Q: What does r²SCAN+rVV10 give for the band of the Si-Cl stretch of Cl bonded to Si (mixed with the motion of the slab's own bonds; one mode per cell) on Si(111), with one Cl on each top Si atom (1.2 nm² cell)?
A: The ω_harm is 582 cm⁻¹.

Task: estimate the r²SCAN+rVV10 result for the band of the C-C stretch of CH bonded to two C and Hf (mixed with the rock of CH3 bonded to N; skeletal bend at Hf bonded to five C, two N and O; the lower in wavenumber of 2 such; one mode per cell) at the reacting site before the step O-Hf(C5H5)(NMe2)2* → O-HfH(C5H5)(NMe2)* + MeN=CH2 (earlier: HfCp(NMe2)3 binds at O-H and loses NMe2 as HNMe2) on α-cristobalite SiO₂(101) surface with 4.9 single silanol groups per nm² (supercell cross-section 1.6 nm²) (remark: such values missed their lab check in r2SCAN+rVV10).
Answer: ω_harm 1148 cm⁻¹ and harmonic frequency with H replaced by D 1089 cm⁻¹

Q: What does rev-vdW-DF2 give for the band of the antisymmetric N-C stretch of CH3 bonded to N (mixed with the skeletal bend at Si bonded to two C and two N; rock of CH3 bonded to N; one mode per cell) at the reacting site after the step N-H* + SiMe3(NMe2) → N-SiMe2(NMe2)* + CH4 on (0001) surface of β-Si₃N₄ bearing 6.0 NH₂ and 6.0 NH per square nanometer (supercell cross-section 1.5 nm²) (remark: such values missed their lab check in r2SCAN+rVV10; the product may have lower forms)?
A: The ω_harm is 1160 cm⁻¹.

Task: estimate the ωB97X-D3(BJ) result for gaseous AlHBr2⁺ (doublet, cation of: dibromohydridoaluminium).
Answer: harmonic wavenumber of normal mode 1 of 6 in order of increasing frequency 146 cm⁻¹, harmonic wavenumber of normal mode 2 of 6 in order of increasing frequency 322 cm⁻¹, harmonic wavenumber of normal mode 3 of 6 in order of increasing frequency 411 cm⁻¹, harmonic wavenumber of normal mode 4 of 6 in order of increasing frequency 439 cm⁻¹, harmonic wavenumber of normal mode 5 of 6 in order of increasing frequency 468 cm⁻¹ and harmonic wavenumber of normal mode 6 of 6 in order of increasing frequency 2117 cm⁻¹

Task: estimate the r2SCAN result for a native oxygen interstitial (Oᵢ) in alpha-aluminum(III) oxide (charge +1, C1 symmetry, local vibrational mode: the only one, mainly a stretch of O-O) (remark: its lab check passed, but had no case like this).
Answer: harmonic vibrational wavenumber 1106 cm⁻¹, harmonic LVM frequency with the defect's ¹⁶O replaced by ¹⁸O 1076 cm⁻¹ and harmonic wavenumber after ¹⁶O → ¹⁸O isotope substitution at an O site 1.36 Å from the defect O atom 1077 cm⁻¹

Q: What does r²SCAN+rVV10 give for the band of the Ge-H stretch of GeH bonded to three Ge (3 modes per cell) at the reacting site after the step Si2H6(g) → Si2H5* + H* (at two bonded surface atoms (bare Ge and bare Ge)) on H/Ge(110) (H-capped everywhere but the reacting site) (supercell cross-section 1.4 nm²) (remark: the product may have lower forms)?
A: The ω_harm (intensity-weighted mean) is 2058 cm⁻¹, the anharmonic wavenumber ν̃_anh (Morse approximation) is 1978 cm⁻¹ and the harmonic frequency with H replaced by D is 1465 cm⁻¹.

Task: estimate the ωB97X-D3(BJ) result for gaseous BOF (name: fluorooxoboron).
Answer: harmonic wavenumber of normal mode 1 of 4 in order of increasing frequency 515 cm⁻¹, harmonic wavenumber of normal mode 2 of 4 in order of increasing frequency 520 cm⁻¹, harmonic wavenumber of normal mode 3 of 4 in order of increasing frequency 1025 cm⁻¹ and harmonic wavenumber of normal mode 4 of 4 in order of increasing frequency 2140 cm⁻¹

Q: What does ωB97X-D3(BJ) give for gaseous OsOCl (name: chlorooxoosmium)?
A: The harmonic wavenumber of normal mode 1 of 3 in order of increasing frequency is 143 cm⁻¹, the harmonic wavenumber of normal mode 2 of 3 in order of increasing frequency is 417 cm⁻¹ and the harmonic wavenumber of normal mode 3 of 3 in order of increasing frequency is 1080 cm⁻¹.

Q: What does HSE06 at r²SCAN's lattice give for a substitutional tungsten impurity at the hafnium site complexed with an interstitial hydrogen atom (W(Hf)–Hᵢ) in monoclinic hafnium(IV) oxide (space group P2₁/c) (charge -1, C1 symmetry, local vibrational mode: the 2nd highest of 2, a bend or wag of H across its bond to W)?
A: The harmonic vibrational wavenumber is 1232 cm⁻¹.

Task: estimate the ωB97X-D3(BJ) result for gaseous CoClBr2⁺ (quartet, rearranged, cation of: dibromochlorocobalt).
Answer: harmonic wavenumber of normal mode 2 of 6 in order of increasing frequency 69 cm⁻¹, harmonic wavenumber of normal mode 3 of 6 in order of increasing frequency 111 cm⁻¹, harmonic wavenumber of normal mode 4 of 6 in order of increasing frequency 165 cm⁻¹, harmonic wavenumber of normal mode 5 of 6 in order of increasing frequency 339 cm⁻¹ and harmonic wavenumber of normal mode 6 of 6 in order of increasing frequency 494 cm⁻¹

Task: estimate the ωB97X-D3(BJ) result for gaseous ZrOCl2⁺ (doublet, cation of: dichlorooxozirconium).
Answer: harmonic wavenumber of normal mode 1 of 6 in order of increasing frequency 90 cm⁻¹, harmonic wavenumber of normal mode 2 of 6 in order of increasing frequency 102 cm⁻¹, harmonic wavenumber of normal mode 3 of 6 in order of increasing frequency 140 cm⁻¹, harmonic wavenumber of normal mode 4 of 6 in order of increasing frequency 467 cm⁻¹, harmonic wavenumber of normal mode 5 of 6 in order of increasing frequency 496 cm⁻¹ and harmonic wavenumber of normal mode 6 of 6 in order of increasing frequency 716 cm⁻¹